First-principles data

We ran r2SCAN meta-GGA on hexagonal CaRh<sub>2</sub>Si [P6<sub>3</sub>/mmc] and found that its states at the Fermi level is 0.48 per eV per atom.
When orthorhombic SrPdGa<sub>2</sub>Ge [Imm2] is calculated with r2SCAN meta-GGA, the states at the Fermi level is 0.29 per eV per atom.
We ran r2SCAN meta-GGA on trigonal Ti<sub>8</sub>C<sub>3</sub>As<sub>2</sub>N<sub>3</sub> [P-3m1] and found that its states at the Fermi level is 0.36 per eV per atom.
When tetragonal W<sub>2</sub>Cr [I4/mmm] is calculated with r2SCAN meta-GGA, the states at the Fermi level is 0.47 per eV per atom.
When TiGaGe [Cmcm] is calculated with r2SCAN meta-GGA, the states at the Fermi level is 0.50 per eV per atom.
We ran r2SCAN meta-GGA on orthorhombic Nb<sub>2</sub>FeB<sub>2</sub> [Immm] and found that its states at the Fermi level is 0.34 per eV per atom.
When orthorhombic La<sub>3</sub>Pd<sub>2</sub>Zn<sub>2</sub>Si<sub>4</sub> [Immm] is calculated with r2SCAN meta-GGA, the states at the Fermi level is 0.54 per eV per atom.
When tetragonal Ba<sub>2</sub>LuO<sub>4</sub> [I4/mmm] is calculated with r2SCAN meta-GGA, the states at the Fermi level is 0.61 per eV per atom.
When orthorhombic MgCo<sub>2</sub>B<sub>6</sub> [Immm] is calculated with r2SCAN meta-GGA, the states at the Fermi level is 0.19 per eV per atom.
When tetragonal Ti<sub>6</sub>CoZn [I4/mmm] is calculated with r2SCAN meta-GGA, the states at the Fermi level is 0.81 per eV per atom.
We ran r2SCAN meta-GGA on hexagonal NbRuGe [P-62m] and found that its states at the Fermi level is 0.75 per eV per atom.
We ran r2SCAN meta-GGA on tetragonal Sr<sub>2</sub>Ag<sub>3</sub>AlGe<sub>4</sub> [P-4m2] and found that its states at the Fermi level is 0.26 per eV per atom.
When monoclinic Ba<sub>3</sub>Ag<sub>4</sub>Al<sub>2</sub> [C2/m] is calculated with r2SCAN meta-GGA, the states at the Fermi level is 0.51 per eV per atom.
When PrCo3Ga2 [P6/mmm] is calculated with r2SCAN meta-GGA, the states at the Fermi level is 0.63 per eV per atom.
When monoclinic Mg<sub>2</sub>Ir<sub>2</sub>Si<sub>3</sub> [C2/m] is calculated with r2SCAN meta-GGA, the states at the Fermi level is 0.24 per eV per atom.
When rhombohedral CaSc<sub>2</sub>Au<sub>4</sub>Al [R-3m] is calculated with r2SCAN meta-GGA, the states at the Fermi level is 0.37 per eV per atom.
We ran r2SCAN meta-GGA on tetragonal Ag<sub>4</sub>AlSn [P4/mmm] and found that its states at the Fermi level is 0.21 per eV per atom.
We ran r2SCAN meta-GGA on orthorhombic SrAu<sub>5</sub>Zn<sub>2</sub> [Immm] and found that its states at the Fermi level is 0.33 per eV per atom.
When orthorhombic Sc<sub>3</sub>Ga<sub>5</sub> [Pnma] is calculated with r2SCAN meta-GGA, the states at the Fermi level is 0.46 per eV per atom.
When rhombohedral LaNiCu<sub>2</sub>Al<sub>4</sub> [R-3m] is calculated with r2SCAN meta-GGA, the states at the Fermi level is 0.36 per eV per atom.
When monoclinic Sr<sub>3</sub>PdZn<sub>3</sub> [C2/m] is calculated with r2SCAN meta-GGA, the states at the Fermi level is 0.61 per eV per atom.
We ran r2SCAN meta-GGA on rhombohedral V<sub>2</sub>IrN [R3m] and found that its states at the Fermi level is 0.73 per eV per atom.
We ran r2SCAN meta-GGA on orthorhombic Ti<sub>5</sub>TaCo<sub>6</sub> [Cmmm] and found that its states at the Fermi level is 0.67 per eV per atom.
We ran r2SCAN meta-GGA on CaAl12 [I4/mmm] and found that its states at the Fermi level is 0.39 per eV per atom.